DFT results

Crystal	Case	Theory	Remark	Average initial-state chemical shift in Ga 1s binding energy for the 21 sites that are 4-fold coordinated by oxygen, referenced to the mean over all gallium sites [eV]	Average initial-state chemical shift in Ga 1s binding energy for the 3 sites that are 5-fold coordinated by oxygen, referenced to the mean over all gallium sites [eV]
a-InGaZnO4 (low density, 5.53 g/cc)	24 Ga atoms, pristine structure from quench run 5	DFT-r2SCAN	not checked against measurements; a learned potential made the glass	0.00	-0.01